First-principles data

Q: What does HSE06 give for TaNiGa intermetallic (space group No. 216)?
A: The computed energy band gap is 0.48 eV.

Q: What does LAK give for Ca<sub>2</sub>BiSbO<sub>6</sub> (space group No. 12) (on the lattice of Ba2BiSbO6)?
A: The computed energy band gap is 2.51 eV.

Q: What does PBEsol give for W<sub>2</sub>NiPt intermetallic (space group No. 47)?
A: The computed energy band gap is 0.00 eV.

Task: estimate the HSE06 result for epsilon-Bi2O3 (space group Pccn).
Answer: computed energy band gap 3.28 eV
Measurements on Bi2O3 (α, monoclinic, P21/c) find a band gap of 2.85 eV.

Q: What does HSE06 give for SnPb<sub>3</sub>SSe<sub>3</sub> (space group No. 107)?
A: The computed energy band gap is 0.16 eV.

Q: What does TPSSh give for Ba<sub>2</sub>SrCaSe<sub>3</sub>S (space group No. 6)?
A: The computed energy band gap is 2.67 eV.

Task: estimate the HSE06 result for KFeSe<sub>2</sub> (potassium iron selenide) (space group No. 15) (-1.5% biaxial strain in the (001) plane).
Answer: computed energy band gap 1.96 eV

Q: What does optPBE-vdW give for ScAuSn (space group P-62m)?
A: The computed energy band gap is 0.00 eV.

Q: What does WC give for palmierite-type Ba<sub>3</sub>Nb<sub>2</sub>O<sub>8</sub>?
A: The computed energy band gap is 4.49 eV.

Task: estimate the PBEsol+SOC result for Fe<sub>2</sub>InSi (iron indium silicide) (space group No. 123) (spins alternating (100) planes).
Answer: computed energy band gap 0.00 eV

Task: estimate the HSE06+D3(BJ) result for VSn<sub>2</sub>S<sub>4</sub>Se<sub>2</sub> (space group No. 164) (remark: doubtful).
Answer: computed energy band gap 0.37 eV

Task: estimate the rVV10 result for LuTaS4 (space group P2/m) (remark: doubtful: the gap is so narrow that the bands may be crossed or inverted).
Answer: computed energy band gap 0.09 eV